Calculated properties

Calculations on MnFe in P-3m1 with DFT (r2SCAN) yield a magnetic moment of 0.00 Bohr magnetons per atom.
Calculations on CaYAg6 in Pm-3 with DFT (r2SCAN) yield an absorptive part ε_2 of the interband dielectric function averaged from 800 to 2500 nm of 13.
Calculations on Ag3AuSeS in I213 with DFT (r2SCAN) yield a shear modulus μ of 13.0 GPa, a Young's modulus (Y) of 36.5 GPa, a Poisson's ratio of 0.40, a theoretical density of 8.64 g cm⁻³, an incompressibility K of 59.8 GPa and a universal anisotropy factor A_U of 0.36.
With r2SCAN+rVV10, we obtain for C18H10N4 in C2/c an effective mass of holes in the c direction of 2.4 m_0 and a m_h* (∥ b) of 4.1 m_0.
With DFT (r2SCAN), we obtain for TiNb3B4 in Pmm2 a closest B–B contact distance of 1.86 Å, a nearest-neighbour bond length d(Ti–B) of 2.39 Å and a nearest-neighbour bond length d(Nb–B) of 2.40 Å.
With DFT (r2SCAN), we obtain for TiCoNiGa in F-43m an atomic volume of 12.5 Å³/atom.
With hybrid DFT (HSE06), we obtain for C12H14CdN4O7S in Cc a calculated direct band gap of 3.52 eV and a bandgap calculated with spin–orbit coupling (SOC) of 3.52 eV.
With r2SCAN+rVV10, we obtain for CoSnSe3 in P21/m an absorptive part ε_2 of the interband dielectric function averaged from 800 to 2500 nm of 16.